First-principles data

Within HSE06, CaHN (space group I4mm) is found to have a calculated energy gap of 3.4 eV. KCuC2 (space group P4/mmm) was studied in r2SCAN+SOC, where its calculated energy gap equals 1.8 eV.